Computed values

Q: What does HSE give for Al on Si's site next to interstitial C in 4H-SiC (space group P63mc) (in its lowest form at each charge) (remark: not checked against measurements)?
A: The relaxation volume (charge -1, Fermi level at the valence band top) is 14.2 Å³, the relaxation volume (charge -1, Fermi level at the conduction band bottom) is 13.8 Å³, the slope of the formation energy with tensile biaxial strain in the (001) plane (charge -1, Fermi level at the valence band top) is -383 meV/%, the slope of the formation energy with tensile strain under uniaxial stress along [100] (charge -1, Fermi level at the valence band top, minimum over orientations) is -251 meV/% and the slope of the formation energy with tensile strain under uniaxial stress along [100] (charge -1, Fermi level at the valence band top, maximum over orientations) is -101 meV/%.